r2SCAN meta-GGA predicts that Pt₂P (space group #36) has a colour CIELAB (L*) of 78, a colour CIELAB (a*) of 0.00, a colour CIELAB (b*) of 5 and a colour CIELAB (C*) of 5.

r2SCAN meta-GGA gives ordered SrSn₀.₂₅Si₀.₇₅ (space group #25) an interband ε2 (0.5 eV) of 12, an interband ε2 (0.75 eV) of 11, an interband ε2 (1 eV) of 9.1, an interband ε2 (1.25 eV) of 5.3, an interband ε2 (1.5 eV) of 5.5 and an interband ε2 (2 eV) of 8.9.

r²SCAN+rVV10 gives Y₄ZrSb₅ (space group #139) a band centre from the Fermi level (filled shells, Sb 5p) of -2.73 eV.

r²SCAN+U predicts that V₄Mo₂O₁₃ (space group #1) has a shear modulus of 49.2 GPa, a Young's modulus of 119 GPa, a Poisson ratio of 0.21, a density of 4.25 g/cm³, a hydrostatic bulk modulus of 66.3 GPa and a universal anisotropy index of 0.47.

r²SCAN+U gives CoIn2GeO6 (space group R3) a hole mass (in the ab plane) of 3.3 m_e and a hole mass (along c) of 5.9 m_e.

r2SCAN meta-GGA predicts that SbP₃O₉ (space group #9) has a field gradient Vzz (Sb) of -21.3 ×10²¹ V/m², a field gradient's asymmetry (Sb) of 0.12, a quadrupole coupling size (Sb) of 280 MHz and a highest NQR line (Sb) of 83.8 MHz.

r²SCAN+rVV10 predicts that C₁₄H₁₃BrN₂OS (space group #2) has a distance to the next valence band of 0.03 eV.

r²SCAN+rVV10 gives C12H16AuNS (space group P-1) an electrons per atom (filled shells, N 2p) of 3.0, a band centre from the valence band top (filled shells, N 2p) of -5.72 eV, an electrons per atom (filled shells, H 1s) of 0.7, a band centre from the valence band top (filled shells, H 1s) of -5.74 eV, an electrons per atom (filled shells, Au 5d) of 9.5 and a band centre from the valence band top (filled shells, Au 5d) of -3.23 eV.

r2SCAN meta-GGA gives Ti₂AuAl₃ (space group #166) a volume of 16 Å³/atom.

r²SCAN with spin–orbit coupling gives LaAu₃Sc₄O₁₂ (space group #204) a valence spin splitting of 0.00 meV, a valence spin splitting coefficient α of 0.00 eV Å, a conduction split off energy of 0.015 eV, a conduction spin splitting of 0.00 meV and a conduction spin splitting coefficient α of 0.00 eV Å.

r²SCAN shifted to the HSE06 gap gives GdYCF2 (space group P3m1) a refractive index at long wavelengths of 2.52, an electronic permittivity of 6.36, a refractive index at 589 nm of 3.22, a birefringence at long wavelengths of 0.247, a birefringence at 589 nm of 0.883 and an onset of direct absorption at 1 per μm of 1.96 eV.

r2SCAN meta-GGA gives Ti₃Nb₂Mo (space group #11) an interband ε2 (3 eV) of 19 and an interband ε2 (5 eV) of 11.